With r²SCAN+rVV10, we obtain for BiCrS2 (P21/m) a states at the Fermi level per eV per atom of its element (Bi 6s) of 0.028, a states at the Fermi level per eV per atom of its element (Bi 6p) of 0.38, a states at the Fermi level per eV per atom of its element (Cr 3d) of 0.033 and a states at the Fermi level per eV per atom of its element (S 3p) of 0.018.